Simulation summary

Q: What does LAK on r2SCAN geometries give for an In atom (bonded to 5 O at 2.03 to 2.45 Å) in a-InGaO (In:Ga = 2:1) (defect-free, quenched sample 1) (remark: such values missed their lab check, which had only other elements; a learned potential made the glass)?
A: The quadrupole coupling C_Q of ¹¹⁵In is 182 MHz.

Task: estimate the HSE06 on r2SCAN geometries result for an In atom (bonded to 5 O at 2.11 to 2.18 Å) in amorphous InGaZnO4 of low density (5.24 g/cm³) (defect-free, quenched sample 8) (remark: such values missed their lab check, which had only other elements; a learned potential made the glass).
Answer: quadrupole coupling C_Q of ¹¹⁵In 266 MHz

Task: estimate the HSE06 on r2SCAN geometries result for an In atom (bonded to 6 O; 3.91 Å from the defect) at interstitial H (charge +1; as a hydroxyl; nearest metals In at 2.7 Å, In at 2.8 Å, In at 2.8 Å, Ga at 3.0 Å and In at 3.2 Å) in a-InGaO (In:Ga = 3:1) (remark: such values missed their lab check, which had only other elements; a learned potential made the glass; includes a lasting rearrangement of the glass).
Answer: quadrupole coupling C_Q of ¹¹⁵In -242 MHz

Q: What does r2SCAN meta-GGA give for an In atom (bonded to 6 O at 2.12 to 2.50 Å) in amorphous phase of In-Ga-Zn-O with 1:1:2 cation stoichiometry (defect-free, quenched sample 4) (remark: such values missed their lab check, which had only other elements; a learned potential made the glass)?
A: The quadrupole coupling C_Q of ¹¹⁵In is 140 MHz and the field-gradient asymmetry η is 0.50.

Task: estimate the r2SCAN meta-GGA result for an In atom (bonded to 6 O at 2.06 to 2.58 Å) in amorphous In-Ga-Zn oxide (In:Ga:Zn = 4:1:1) (defect-free, quenched sample 3) (remark: such values missed their lab check, which had only other elements; a learned potential made the glass).
Answer: quadrupole coupling C_Q of ¹¹⁵In 245 MHz and field-gradient asymmetry η 0.78

Task: estimate the r2SCAN with semicore states result for an In atom (bonded to 5 O at 2.09 to 2.26 Å) in amorphous phase of In-Ga-Zn-O with 3:1:2 cation stoichiometry (defect-free, quenched sample 6) (remark: such values missed their lab check, which had only other elements; a learned potential made the glass).
Answer: quadrupole coupling C_Q of ¹¹⁵In -256 MHz

Q: What does r2SCAN meta-GGA give for an In atom (bonded to 6 O; 3.99 Å from the defect) at an O vacancy holding one H (charge +1; as H on metal; the missing O was bonded to 3 In and 1 Zn; nearest metals In at 1.9 Å, In at 2.5 Å, Zn at 2.6 Å, In at 2.7 Å and In at 3.3 Å) in amorphous phase of In-Ga-Zn-O with 2:1:1 cation stoichiometry (remark: such values missed their lab check, which had only other elements; a learned potential made the glass; includes a lasting rearrangement of the glass)?
A: The quadrupole coupling C_Q of ¹¹⁵In is -250 MHz and the field-gradient asymmetry η is 0.19.

Task: estimate the r2SCAN meta-GGA result for an In atom (with a share of the trapped electrons; neighbours O at 2.05, 2.19 and 2.21 Å; nearest metal Zn at 2.64 Å; 4.04 Å from the defect) at interstitial H (charge -1; as a hydroxyl; nearest metals Zn at 2.4 Å, Zn at 2.6 Å, Zn at 2.7 Å, Zn at 2.7 Å and Zn at 2.9 Å) in amorphous In-Zn oxide (In:Zn = 1:1) (remark: such values missed their lab check, which had only other elements; a learned potential made the glass; it may ionize in a larger cell; metals trap two of the electrons, and in HSE06 such forms are almost never as stable as charge +1; includes a lasting rearrangement of the glass).
Answer: quadrupole coupling C_Q of ¹¹⁵In -425 MHz and field-gradient asymmetry η 0.48